AlIn7P8(100) (F-43m), top layer half a plane of In, then 4 P by r2SCAN+rVV10 => change in distance of the outermost In atoms from the slab midplane on relaxation -1.12 Å
AlGa3P4 (I-42m), Si substitutional on Al (Si_Al), at the allowed chemical potentials that minimize its formation energy by r2SCAN with HSE06 band edges => E_form (EF at midgap) 0.12 eV